Calculated properties

At the PET-MAD-S 1.6 (machine-learned potential) level, InAlAsSb [Pmm2] (-0.5% biaxial strain in the (001) plane) (remark: without LO-TO splitting) shows a highest-frequency Γ mode without LO–TO splitting of 329 cm⁻¹. At the DFT-PBEsol level, NaCl-type MgSe shows a calculated density of 4.242 g/cm³, an average nearest-neighbor distance ⟨dNN⟩ of 2.724 Å, an a-axis lattice constant of 5.448 Å and an average of the 6 shortest interatomic distances from the Se site of 2.724 Å. Experiment gives it a density of 4.21 g/cm³ (rock salt) and a = 5.45 Å (rock-salt, 298 K). According to DFT-PBEsol, AlNb4Te8 [F-43m, cubic] (biaxially strained by -3% in the (111) plane) has an a-axis lattice constant of 10.96 Å, a calculated density of 7.176 g/cm³, an average nearest-neighbor distance ⟨dNN⟩ of 2.653 Å, a shortest Te–neighbor distance in the first coordination shell of 2.600 Å, a longest Te bond length in the first coordination shell of 2.947 Å and a lattice strain Δd/d0 of the (111) planes of 3.077 %. According to MACE-MPA-0 (machine-learned potential), MnFe2Co9 [P4/mmm] (remark: without LO-TO splitting) has a highest-frequency Γ mode without LO–TO splitting of 218 cm⁻¹.